Computed values

formula, system, theory, remark, result
F-43m 3C-SiC with 0.926% N occupancy of the C site (4.5×10²⁰ cm⁻³), "neutral dopants in a periodic supercell, undoped r2SCAN lattice parameters, without SOC", DFT (r2SCAN), not checked against measurements, Fermi level above the conduction band edge (undoped host with as many electrons in rigid bands) 0.305 eV; density of states at the Fermi level (undoped host with as many electrons in rigid bands) 2.3e+21 per eV per cm³
oxygen vacancy in amorphous In–Ga–Zn–O (In:Ga:Zn = 5:1:6), "sample #6, 162 atoms", r2SCAN + transition-state theory, a learned potential made the glass; not checked against measurements, "log10 of the defect's diffusivity in cm²/s (at 100 °C, Fermi level at the conduction band minimum, with trapping at charge 0) -13.4; log10 of the defect's diffusivity in cm²/s (at 200 °C, Fermi level at the conduction band minimum, with trapping at charge 0) -10.9; log10 of the defect's diffusivity in cm²/s (at 300 °C, Fermi level at the conduction band minimum, with trapping at charge 0) -9.3; log10 of the defect's diffusivity in cm²/s (at 400 °C, Fermi level at the conduction band minimum, with trapping at charge 0) -8.3"
low-density a-InGaZnO4 model with ρ = 4.75 g·cm⁻³, "O atom (bonded to 1 In, 1 Ga and 1 Zn; 3.80 Å from the defect) at interstitial H (charge -1; as a hydroxyl; nearest metals Ga at 2.4 Å, In at 2.5 Å, In at 2.6 Å, In at 2.8 Å and Ga at 3.0 Å)", LAK on r2SCAN geometries, "such values missed their lab check; a learned potential made the glass; it may ionize in a larger cell; metals trap two of the electrons, and in HSE06 such forms are almost never as stable as charge +1", quadrupole coupling C_Q of ¹⁷O 4.23 MHz
perovskite polymorph of BiScO3, "relaxed to zero stress, R3c symmetry, referred to the pseudocubic cell with a ≤ b ≤ c", DFT-LDA, not checked against measurements, mean bond angle at the anions that join octahedra 148.5 degrees; largest deviation of a cell angle from 90° 0.6 degrees
the reactant complex of the gas-phase abstraction Ru(cymene)(tmm) + OH → Ru(cyclo[C(CH(CH3)2)CHCHC(CH2)CHCH])(tmm) + H2O, "doublet; cymene: p-cymene, tmm: trimethylenemethane", PBE0-D3(BJ)//ωB97X-D3(BJ), not checked against measurements, enthalpy at 298 K relative to the separated reactants -140.1 kJ/mol
gas-phase elimination of atomic chlorine from InF2Cl⁺ yielding InF2⁺, -, ωB97M-V//ωB97X-D3(BJ), not checked against measurements, dissociation energy at 0 K 0.88 eV
"Al/Al via interface, fcc (111) on both sides, with 8 C atoms/nm² at the interface", "lower layer first, close-packed directions parallel, aligned electrodes", PBEsol + Landauer transport, the same calculation in r2SCAN missed its lab check on sharp joins of pure metals; an idealized interface, specific resistance 0.553 fΩ m²; mean electron reflection probability 44.9 %; Landauer conductance per area 0.8124 ×10¹⁵ S/m²
clean Cu(111), "MoCl5 adsorbed on a full inhibitor layer of butanethiol (bound by BuSH → C4H9S* + ½ H2; 6.1 per nm²), slab cell with a surface area of 1.48 nm²", r2SCAN+rVV10, "the adsorbed precursor is ionized, so this holds only at about one per cell", shortest distance from the molecule's Cl to an inhibitor's H 2.82 Å; height of the precursor's Mo above the undisturbed layer's top heavy atom 3.6 Å; net Bader charge of the adsorbed molecule -0.56 e